- GaAs (space group F-43m), interstitial Cu at the antiphase boundary on (110), after sliding sideways from the ideal structure, charge +1, relative to its lowest site in the bulk: HSE06 on r2SCAN geometries (VASP) (remark: not checked against measurements) E_site at d = 1.9 Å from the fault center (neighbors: 3 As, 3 Ga) -0.045 eV